{"compound": "interstitial H near the interface of Al2O3 on As-terminated GaAs(001)", "system": "1.0 Å into the GaAs from interface 2, the lower As-terminated (001) face of GaAs against Al2O3, bonded to 1 As at charge +1, bonded to 1 As at charge -1", "method": "HISS", "remark": "one site in one model; a metastable level in HSE06; the same calculation in HSE06 missed its lab check", "ε(+1/0) − E_VBM, GaAs [eV]": 1.30, "ε(0/-1) − E_VBM, GaAs [eV]": 0.82}
{"compound": "arsenic dangling bond with three Ga neighbours plus an added F atom, near the interface of a HfO₂ on GaAs(110) stack", "system": "1.1 Å into GaAs from interface 2, bottom GaAs (110) face / HfO₂", "method": "HSE06", "remark": "one site in one model; a lower structure may be missing; the passivant doesn't stay bonded at the defect; the defect moves or rebonds away from this site; its depth differs with its charge; this method missed its lab check", "ε(-1/-2) − E_VBM, GaAs [eV]": 0.33}